Simulation summary

In2WO4 (space group Fd-3m) / DFT-r2SCAN / shear modulus: 7 GPa / E: 21 GPa
Ni2Pt9CuZn3Al (021) surface (space group Pmmm) / DFT-r2SCAN / surface energy per unit area: 1.85 J/m2
PtTi5O12 (space group P-421m) / r²SCAN+U / density ρ: 5.48 g/cm³ / formation energy ΔEcp relative to the most competing phases: 14 meV per atom
AgMg8Hg7Te16 (space group P-4) / DFT-r2SCAN / density ρ: 5.66 g/cm³ / formation energy ΔEcp relative to the most competing phases: 35 meV per atom / cohesive energy of the solid: 2.34 eV per atom / DOS at EF: 0.32 per eV per atom
Zr16Co2As17 (space group P-3m1) / DFT-r2SCAN / bulk modulus K: 128 GPa
Ba2PdGeO6 (space group Fm-3m) / r²SCAN+rVV10 / formation energy from the elements: -1.99 eV per atom
silver metaantimonate (AgSbO3) (space group Cmcm), (130)-oriented surface / DFT-r2SCAN / surface energy per unit area: 0.96 J/m2
Na3Cd2SbO6 (space group C2/m), Na vacancy / the study of a defect (r²SCAN, against HSE06's band edges, with one trapped carrier's self-interaction removed) / formation energy of the defect with the Fermi level at mid-gap, under growth conditions that favour it: 1.18 eV
AlZr2SiTe2 (space group P-4m2) / DFT-r2SCAN / formation energy from the elements: -0.79 eV per atom
La2MnTaO6 (space group P21/c) / DFT-r2SCAN / average volume per atom: 13.3 Å3/atom
Ru2GaGe (space group P4/mmm) / DFT-r2SCAN / bulk modulus K: 230 GPa
Cu3Cd2Al3Te6Se2 (space group P2) / DFT-r2SCAN / magnetic moment per atom: 0.00 μB/atom
silver vanadium trioxide (AgVO3) (space group Pnma) / DFT-r2SCAN / magnetic moment per atom: 0.00 μB/atom
SbO(AsO4) (space group P21/c), (110)-oriented surface / HSE06, with the vacuum from r²SCAN+rVV10 / hybrid-functional (HSE06) electron affinity at the most stable facet: 5.37 eV
Sr5V3O13 (space group P-6) / r²SCAN+rVV10 / magnetic moment per atom: 0.00 μB/atom
Ti2CBi2 (space group R-3m) / vdW-DF-cx / average volume per atom: 19.6 Å3/atom